With r2SCAN+rVV10, we obtain for K2TiWO6 in Fm-3m a formation energy of -2.69 eV per atom.

When K2S2 (P-62m) is measured, the formation enthalpy is -432.2 kJ/mol, or -1.12 eV/atom (298 K). With r2SCAN+rVV10, we obtain for K2S2 in No. 189 a formation energy of -1.12 eV per atom.